gas-phase EI fragmentation pathway OsO2Cl + e⁻ → OsO2 + Cl⁺ + 2e⁻ by CCSD(T)//ωB97X-D3(BJ) (remark: not checked against measurements; some of this molecule's thresholds have a large triples correction) -> thermodynamic threshold energy at 0 K 16.95 eV
the gas-phase dissociative ionization e⁻ + SiH2(OH2) → SiH2⁺ + H2O + 2 e⁻ by PBE0-D3(BJ)//ωB97X-D3(BJ) (remark: not checked against measurements) -> thermodynamic threshold energy at 0 K 9.58 eV
gas-phase dissociative electron attachment e⁻ + CH2=CMeCOOMe → CH3C(CH2)CO2 + CH3⁻, parent molecule: methyl methacrylate by ωB97M-V//ωB97X-D3(BJ) (remark: not checked against measurements) -> thermodynamic threshold energy at 0 K 3.71 eV
O atom elimination from NbO(OH)3 upon gas-phase electron capture to leave the Nb(OH)3⁻ anion by CCSD(T)//ωB97X-D3(BJ) (remark: not checked against measurements; spin-contaminated) -> thermodynamic threshold energy at 0 K 7.49 eV
the gas-phase ion-pair formation e⁻ + SiH3Me → SiH3⁺ + CH3⁻ + e⁻ by CCSD(T)//ωB97X-D3(BJ) (remark: not checked against measurements) -> thermodynamic threshold energy at 0 K 11.77 eV
the gas-phase dissociative ionization e⁻ + Si(NMe2)3(OiPr) → Si(NMe2)3 + OiPr⁺ (rearranged) + 2 e⁻ by r2SCAN-D4//ωB97X-D3(BJ) (remark: not checked against measurements) -> thermodynamic threshold energy at 0 K 10.58 eV
gas-phase DEA pathway of SnH(CF3) with SnH⁻ as the ionic fragment and CF3 as the neutral fragment by PBE0-D3(BJ)//ωB97X-D3(BJ) (remark: not checked against measurements) -> thermodynamic threshold energy at 0 K 1.01 eV
gas-phase dissociative electron attachment e⁻ + GeMe3(StBu) → GeMe2(StBu) + CH3⁻ by ωB97M-V//ωB97X-D3(BJ) (remark: not checked against measurements) -> thermodynamic threshold energy at 0 K 3.25 eV
C2F3⁺ + Br + 2e⁻ channel in electron ionization of gaseous C2F3Br, parent molecule: bromotrifluoroethylene by PBE0-D3(BJ)//ωB97X-D3(BJ) (remark: a ground state's spin is unsure) -> thermodynamic threshold energy at 0 K 13.30 eV
gas-phase dissociative ionization e⁻ + BMe2(NEtMe) → BMe(NEtMe)⁺ + CH3 + 2 e⁻ by B2GP-PLYP-D3(BJ)//ωB97X-D3(BJ) (remark: not checked against measurements) -> thermodynamic threshold energy at 0 K 9.72 eV
TaCl3(OCH2CF3)⁺ + Cl + 2e⁻ channel in electron ionization of gaseous TaCl4(OCH2CF3) by PBE0-D3(BJ)//ωB97X-D3(BJ) (remark: not checked against measurements) -> thermodynamic threshold energy at 0 K 10.53 eV
gas-phase dissociative ionization e⁻ + norbornadiene → C7H7 (SMILES C1=CC2C=C[C]1C2) + H⁺ + 2 e⁻, parent molecule: bicyclo[2.2.1]hepta-2,5-diene by ωB97M-V//ωB97X-D3(BJ) -> thermodynamic threshold energy at 0 K 18.12 eV
O atom elimination from SO2 upon gas-phase electron capture to leave the SO⁻ anion by CCSD(T)//ωB97X-D3(BJ) (remark: not checked against measurements) -> thermodynamic threshold energy at 0 K 4.43 eV
dissociative electron attachment to gas-phase BOF yielding F⁻ and BO by B2GP-PLYP-D3(BJ)//ωB97X-D3(BJ) (remark: not checked against measurements) -> thermodynamic threshold energy at 0 K 3.51 eV
gas-phase ion-pair formation e⁻ + Y(vinyl)Cl2 → Y(vinyl)Cl⁺ + Cl⁻ + e⁻ by ωB97M-V//ωB97X-D3(BJ) (remark: not checked against measurements) -> thermodynamic threshold energy at 0 K 7.74 eV
gas-phase ion-pair dissociation e⁻ + YOF → YO⁺ + F⁻ + e⁻ by PBE0-D3(BJ)//ωB97X-D3(BJ) (remark: not checked against measurements) -> thermodynamic threshold energy at 0 K 8.69 eV
gas-phase dissociative electron attachment e⁻ + Hf(NMe2)(OH)2 → Hf(OH)2 + NMe2⁻ by PBE0-D3(BJ)//ωB97X-D3(BJ) (remark: not checked against measurements) -> thermodynamic threshold energy at 0 K 3.44 eV
Cl atom elimination from SiCl2(NCO) upon gas-phase electron capture to leave the SiCl(NCO)⁻ anion by B2GP-PLYP-D3(BJ)//ωB97X-D3(BJ) (remark: not checked against measurements) -> thermodynamic threshold energy at 0 K 1.68 eV
gas-phase ion-pair formation e⁻ + GaMeI → GaI⁺ + CH3⁻ + e⁻ by ωB97M-V//ωB97X-D3(BJ) (remark: not checked against measurements) -> thermodynamic threshold energy at 0 K 9.93 eV
gas-phase dissociative ionization e⁻ + WEtF5 → WEtF4 + F⁺ + 2 e⁻ by B2GP-PLYP-D3(BJ)//ωB97X-D3(BJ) (remark: not checked against measurements) -> thermodynamic threshold energy at 0 K 21.63 eV
dissociative electron attachment to gas-phase MoF3Cl yielding F⁻ and MoF2Cl by CCSD(T)//ωB97X-D3(BJ) (remark: not checked against measurements) -> thermodynamic threshold energy at 0 K 1.17 eV
gas-phase dissociative electron attachment e⁻ + BMeF2 → BMeF + F⁻ by CCSD(T)//ωB97X-D3(BJ) (remark: not checked against measurements) -> thermodynamic threshold energy at 0 K 4.06 eV
dissociative electron attachment to gas-phase GeF(NH2)2 yielding F⁻ and Ge(NH2)2 by PBE0-D3(BJ)//ωB97X-D3(BJ) (remark: not checked against measurements) -> thermodynamic threshold energy at 0 K 0.05 eV
F atom elimination from TaF(NH2) upon gas-phase electron capture to leave the Ta(NH2)⁻ anion by ωB97M-V//ωB97X-D3(BJ) (remark: not checked against measurements; a ground state's spin is unsure) -> thermodynamic threshold energy at 0 K 6.38 eV